crystal  space group  system  functional  remark  density of states within about 0.2 eV of the Fermi level [states/eV per atom]
Ir2Sc4Si  -  thin (0001)-oriented layer, around 15 Å in thickness, indices relative to the ordered structure's axes, outermost Sc exchanged for Hf  DFT (LDA)  -  0.713
InIrY2  P4/mmm  (1 1 0) surface, d_slab = 12.1 Å  BEEF-vdW  doubtful  0.641